Calculated properties

formula, symmetry, method, result
copper(II) hexafluorozirconate (CuZrF6), #2, hybrid DFT (HSE06), computed band gap 4.72 eV
RhRuTe4, #14, DFT (r2SCAN), volume 22.6 Å³ per atom
Au2S4Sr, #88, hybrid DFT (HSE06), computed smallest valence-to-conduction band separation at the same k-point 1.63 eV; computed band gap with SOC 1.60 eV; computed minimum vertical band gap in the presence of SOC 1.69 eV
Be2(PO4)(OH)·2H2O, P21/c, r²SCAN+rVV10, avg. Bader charge (Be) 1.77 e; avg. Bader charge (H) 0.65 e; avg. Bader charge (P) 3.90 e; avg. Bader charge (O) -1.53 e
Cs6Cr2O7, P21/c, r²SCAN+U, maximum spin moment within an atomic sphere 1.47 μ_B; E(best non-AM order) − E(best AM order) -38 meV per magnetic atom
AgF4O2Re, #113, r²SCAN+rVV10, volume 14.6 Å³ per atom
Na10SSe4, #87, r²SCAN with spin–orbit coupling, valence-band split-off energy 0.30 eV; hole-band spin splitting 0.00 meV; α (VB spin splitting) 0.00 eV Å; CB spin splitting 0.00 meV; k-linear conduction-band spin-splitting coefficient 0.00 eV Å
Ga2NbRh5Y2, #127, DFT (r2SCAN), product of resistivity and electron mean free path along the least favourable axis 66.9 ×10⁻¹⁶ Ω m²
Ba3Li2O6Ta, #164, DFT (r2SCAN), Ba 5p orbital occupancy per atom 5.9; Ba 5p-band center vs. EF (occupied states) -13.67 eV; Ta 5d orbital occupancy per atom 2.3; Ta 5d-band center vs. EF (occupied states) -5.70 eV; O 2p orbital occupancy per atom 5.2; O 2p-band center vs. EF (occupied states) -4.27 eV
BaBiIn2, #123, r²SCAN+rVV10, product of resistivity and electron mean free path along the least favourable axis 16.2 ×10⁻¹⁶ Ω m²
Na6P4O10·4H2O, #2, DFT (r2SCAN), average Bader volume of Na 8.9 Å3; average Bader volume of H 1.9 Å3; average Bader volume of P 7.1 Å3; average Bader volume of O 18.6 Å3
BSn3Zr5, #193, DFT (r2SCAN), rigidity modulus 82.0 GPa; elastic modulus (E) 199 GPa; transverse contraction ratio 0.21; ρ 7.40 g/cm³; incompressibility K 116 GPa; elastic anisotropy (universal index) 0.01
La4P9Rh8, #63, DFT (r2SCAN), average interband ε₂ between 800 and 2500 nm 25
Mg2O3V, #164, r²SCAN+U, band-gap shift per unit pressure 36.8 meV/GPa; computed band gap volume deformation potential -6.32 eV; computed dE_g^dir/d ln V -6.80 eV; slope of ln(magnetic moment) vs. ln(volume) 0.30; incompressibility K 172 GPa
Pt3Sn4, #12, DFT (r2SCAN), avg. Bader charge (Pt) -0.98 e; avg. Bader charge (Sn) 0.73 e
ClGeLuO3, #12, DFT (r2SCAN), lutetium electric field gradient (Vzz) -25.9 ×10²¹ V/m²; electric field gradient asymmetry η at the lutetium nucleus 0.55; Lu NQCC (absolute value) 2184 MHz; Lu NQR frequency ν_NQR (highest line) 453 MHz; germanium electric field gradient (Vzz) 8.20 ×10²¹ V/m²; electric field gradient asymmetry η at the germanium nucleus 0.91